## Pr4Bi3 in I-43d
r2SCAN+rVV10 results
density: 8.61 g cm⁻³

## MnFe3Sb2(PO4)6 in P1
r2SCAN+U results
net magnetic moment μ: 0.0 μB/atom